First-principles data

Formula & Space group & Functional & Remark & Formation energy referenced to the P6/mmm phases of CaPt3Al2 and CaPd3Al2 [meV/atom] \\
\hline
Ca2Pd5PtAl4 & Cmmm & DFT (LDA) & doubtful: the cell and its end members may not have kept one structure & -4.662 \\